{"compound": "Sc₄YN₅", "space_group": "I4/m, No. 87", "system": "-1% biaxial strain in the (110) plane", "method": "PBEsol", "computed band gap [eV]": 0.00}
{"compound": "ordered Hf₀.₇₅Ti₀.₂₅O₂", "space_group": "P2/m, No. 10", "system": "at 3 GPa", "method": "WC", "computed band gap [eV]": 2.39}
{"compound": "Sn₃PbBa₂O₉", "space_group": "P4/mmm, No. 123", "method": "PBEsol", "computed band gap [eV]": 1.06}
{"compound": "BeZrSi", "space_group": "P6₃/mmc, No. 194", "system": "-3% biaxial strain in the (11-20) plane", "method": "LDA", "computed band gap [eV]": 0.00}